DFT results

With transition-state theory on ωB97M-V//r²SCAN+rVV10, we obtain for the reaction O-H* + Ru(cymene)(chd) → O-Ru(chd)(cymene·H)* (Ru(cymene)(chd) = (1,3-cyclohexadiene)(p-cymene)ruthenium) at a full inhibitor layer of acetic acid (bound by AcOH + OH* → C2H3O2* + H2O; 3.4 per nm²), less one molecule per cell, on amorphous SiO2 with 4.1 OH/nm² (surface cell area 1.45 nm², p = 10 Pa) (remark: not checked against measurements; an unconfirmed saddle; one patch of a glass that a learned potential made; the slab has a lower form; with estimated vibrations) a decadic logarithm of the rate coefficient in s⁻¹ for reaction out of the adsorbed state at 250 °C of -9.3.